| Compound | Space group | Case | experiment | Method | Remark | Result |
|---|---|---|---|---|---|---|
| substitutional Ni on the Si site at the Si-terminated NiSi2(111)/Ta-terminated WC-type TaN(0001) coincidence interface | - | one antisite atom per 0.88 nm², 7:12 coincidence of surface cells, 10.9° rotation, TaN strained by -1% and -1% | - | RPBE | not checked against measurements; an idealized interface, with no sites tried inside the TaN | solute segregation energy to the energetically preferred site from a substitutional site in bulk NiSi2 (negative if bound) 0.03 eV |
| isolated neutral Mn–In diatomic system | - | lowest electronic state obtained, classical binary collision, repulsive part of the potential only, manganese on indium at rest, incident energy in the lab frame | - | scalar-relativistic r²SCAN | not checked against measurements | nuclear stopping cross section at 148 eV 289 eV Å²; nuclear stopping cross section at 444 eV 523 eV Å²; nuclear stopping cross section at 1478 eV 924 eV Å²; nuclear stopping cross section at 4435 eV 1480 eV Å² |
| Ag2Y | I4/mmm, no. 139 | - | a = 3.701, c = 9.201 Å (MoSi2 type) | DFT (PBEsol) | - | cell parameter a 3.674 angstrom; lattice parameter c 9.115 angstrom |
| initially bare AlN(10-10), after adsorbing 2.2 HF per nm² | - | 0.93 nm² cell | - | r²SCAN+rVV10 | - | vacuum-referenced VBM of the slab's upper half -6.64 eV; LUMO level of the upper half of the slab relative to vacuum -2.90 eV |
| alpha-quartz SiO2 | P3_221, no. 154 | vacancy-Li pair (V(Si)–Li(i)), most favourable atomic arrangement for each defect charge | - | DFT (r2SCAN) | the supercell may bias an open shell's anisotropy; not checked against measurements | formation energy shift per percent of tensile biaxial (001) strain, q = -2, at EF = EV -88 meV/%; dE_f/dε for uniaxial stress ∥ [100] (ε > 0 in tension, q = -2, EF = E_VBM, min. over orientations) -70 meV/%; strain coefficient of the formation energy (tension positive) for uniaxial loading along [100] with free lateral relaxation, most positive over orientations, charge -2, Fermi level at EV -5 meV/% |
| gas-phase ion-pair formation e⁻ + GaCl2(NMe3) → GaCl2⁻ + NMe3⁺ + e⁻ | - | - | - | ωB97M-V//ωB97X-D3(BJ) | not checked against measurements | 0 K thermochemical threshold energy 5.82 eV |
| Ni2Si | Pnma, no. 62 | free-standing wire, 0.57 nm across and running along [010],, wire stoichiometry Ni6Si3, 9 atoms in the 1D unit cell, temperature 300 K, axial current flow | - | RPBE on rescaled r²SCAN geometries | not checked against measurements | G_ball (ΔEF = -0.2 eV) 2.68 G₀; G_ball (ΔEF = -0.1 eV) 2.69 G₀; G_ball (ΔEF = +0.1 eV) 1.42 G₀; G_ball (ΔEF = +0.2 eV) 3.72 G₀ |
| a free-standing (100) film of 6 cation layers cut from monoclinic (P21/c) HfO2 | - | at -1.5% biaxial strain, bare | - | r²SCAN+rVV10 | the same calculation in HSE06 missed its lab check; the k-mesh can miss a band edge | IP (bulk VBM, average of both sides) 7.88 eV |